Simulation summary

Task: estimate the r²SCAN result for strontium zinc niobium oxide (Sr2ZnNbO6) (R-3, no. 148).
Answer: total magnetic moment per atom 0.10 μB/atom

Q: What does r²SCAN+U give for radium manganese tantalum oxide (Ra2MnTaO6) (I4/mmm, no. 139)?
A: The total magnetic moment per atom is 0.00 μB/atom.

Q: What does r²SCAN+rVV10 give for RbAc2US6 (R3)?
A: The total magnetic moment per atom is 0.10 μB/atom.

Task: estimate the r²SCAN result for the La-Co-In compound LaCoIn (C2/m, no. 12).
Answer: total magnetic moment per atom 0.00 μB/atom